Simulation summary

PET-MAD-S 1.6 (machine-learned potential) gives zinc-blende SrTe an energy relative to the rock-salt phase of 347.7 meV atom⁻¹.
r2SCAN meta-GGA predicts that zinc-blende SrO has an energy relative to the rock-salt phase of 210.5 meV atom⁻¹.